RPBE on r2SCAN+rVV10 geometries gives an MFM capacitor at V = 0 (film: Pca21 HfO₂ (111), both electrodes: WN (0001) with W termination) (single-domain slab with 6 cation planes, WN in the NiAs structure strained to fit it, atomically abrupt interfaces, polarization measured from the cubic fluorite structure) (remark: not checked against measurements; the electrode is strained by up to 5.0%) an out-of-plane electric field in the film (negative if it opposes the polarization) of 4.5 MV/cm. RPBE on r2SCAN+rVV10 geometries gives a shorted FeCAP made of (111)-oriented Pca21 Hf₀.₅Zr₀.₅O₂ and Ru(0001) electrodes (6 cation planes thick, ordered alloy, hcp Ru strained to fit the film, abrupt single-domain model, polarization counted from cubic fluorite, with W in place of all the outermost cations and 1 O added for each outermost cation at its top interface, polarized away from the top interface) (remark: not checked against measurements; the film became distorted at an interface) an out-of-plane electric field in the film (negative if it opposes the polarization) of 1.4 MV/cm. RPBE on r2SCAN+rVV10 geometries gives a zero-bias junction of w-Zn₀.₆₇Mg₀.₃₃O(0001) with Ta-terminated TaN(111) on both sides (monodomain ordered-alloy slab of 8 cation planes, minority cations forming zigzag chains, NaCl-structure TaN strained to be commensurate with the slab) (remark: not checked against measurements; an interface reacted; carriers spilled into the film in r2SCAN+rVV10, so barriers and fields reflect a pinned band edge, not the interface) an out-of-plane electric field in the film (negative if it opposes the polarization) of -2.4 MV/cm. RPBE on r2SCAN+rVV10 geometries predicts that a shorted capacitor of wurtzite Al0.75Sc0.25N (0001) between Co(0001) electrodes (8 cation planes thick, ordered alloy with zigzag chains of the rarer cation, hcp Co strained to fit the film, abrupt single-domain model) (remark: not checked against measurements; an electrode reconstructed) has an out-of-plane electric field in the film (negative if it opposes the polarization) of 1.6 MV/cm.